atomic nitrogen on the bare Nb(110) surface, adsorbate loading of 0.81 per nm² by RPBE → shortest bond from adsorbate N to surface Nb 2.03 Å